formula & space group & method & result & experiment \\
\hline
Rb8C2I3Br3 & R-3m & DFT (r2SCAN) & density ρ 3.51 g/cc; formation energy ΔE_cp relative to the most competing phases 96 meV per atom; cohesive energy (E_coh) 3.12 eV per atom & - \\
CdGa6GeAs8 & Imm2 & DFT (r2SCAN) & density ρ 5.32 g/cc; formation energy ΔE_cp relative to the most competing phases 39 meV per atom; cohesive energy (E_coh) 3.15 eV per atom; total density of states (TDOS) at E_F 0.02 per eV per atom & - \\
Mn9Ga4Al3 & P4/mmm & DFT (r2SCAN) & density ρ 6.35 g/cc; formation energy ΔE_cp relative to the most competing phases 17 meV per atom; cohesive energy (E_coh) 3.44 eV per atom; total density of states (TDOS) at E_F 0.48 per eV per atom & - \\
MnF2 & Fd-3m & r2SCAN+U & density ρ 1.60 g/cc & MnF2 (tetragonal, P42/mnm): density 3980 kg/m³ (298 K) \\
Ru2MgTe5 & Pmn2_1 & r2SCAN+rVV10 & density ρ 7.30 g/cc; formation energy ΔE_cp relative to the most competing phases 57 meV per atom; cohesive energy (E_coh) 3.98 eV per atom & - \\
V3O5 & P2/c & r2SCAN+U & density ρ 4.69 g/cc; formation energy ΔE_cp relative to the most competing phases -13 meV per atom & density 4.72 g/cm³ (low-temperature phase, 298 K, calculated from X-ray cell) \\
Al2Cu2O5 & P2/c & DFT (r2SCAN) & density ρ 4.41 g/cc; formation energy ΔE_cp relative to the most competing phases 149 meV per atom; cohesive energy (E_coh) 5.27 eV per atom & - \\
Ti9PbSi2C6 & P63/mcm & DFT (r2SCAN) & density ρ 5.63 g/cc; formation energy ΔE_cp relative to the most competing phases 24 meV per atom; cohesive energy (E_coh) 6.42 eV per atom; total density of states (TDOS) at E_F 0.33 per eV per atom & - \\